Calculated properties

In₃AsSb₂ (Cm, No. 8), Te-for-Sb substitution, under +2.25% of biaxial strain in the (001) plane, 1 in 10
functional: PBEsol
remark: doubtful
ΔE_sub: -0.32 eV

Ga₂Al₃Sb₅ (Cm, No. 8), Sn-for-Sb substitution (site 1 of 5), 1 in 15
functional: PBE+D3(BJ)
remark: doubtful: it includes the strain energy of another functional's geometry
ΔE_sub: 0.68 eV